{"compound": "AlN(10-10), with one NH2 on each top Al and one H on each top N, after replacing 2.2 NH2 per nm² by F", "system": "0.93 nm² cell", "method": "r2SCAN+rVV10", "remark": "from a provisional projection", "ICOHP_avg,before of retained Al–N back bonds for surface Al that ends up bonded to 1 added F [eV]": -5.41, "mean ICOHP of the intact Al–N back bonds after modification, for surface Al bonded to 1 added F [eV]": -5.60}
{"compound": "F adsorbed on clean TiN(100), coverage 11.2 nm⁻²", "system": "0.71 nm² cell", "method": "r2SCAN+rVV10", "remark": "from a provisional projection; the slab may be too thin", "ICOHP_avg,before of retained Ti–N back bonds for surface Ti that ends up bonded to 1 added F [eV]": -3.52, "mean ICOHP of the intact Ti–N back bonds after modification, for surface Ti bonded to 1 added F [eV]": -2.91}
{"compound": "initially clean β-Si3N4(10-10) surface after adsorption of 2.3 HCl molecules per nm²", "system": "1.32 nm² cell", "method": "r2SCAN+rVV10", "remark": "a rebuilt layer, which a real surface needn't reach; from a provisional projection", "ICOHP_avg,before of retained Si–N back bonds for surface Si that ends up bonded to 1 added Cl [eV]": -9.75, "mean ICOHP of the intact Si–N back bonds after modification, for surface Si bonded to 1 added Cl [eV]": -8.10}
{"compound": "HF/GaN(10-10) (1.0 molecules nm⁻² adsorbed on the clean surface)", "system": "0.99 nm² cell", "method": "r2SCAN+rVV10", "remark": "from a provisional projection", "ICOHP_avg,before of retained Ga–N back bonds for surface Ga that ends up bonded to 1 added F [eV]": -6.69, "mean ICOHP of the intact Ga–N back bonds after modification, for surface Ga bonded to 1 added F [eV]": -5.49}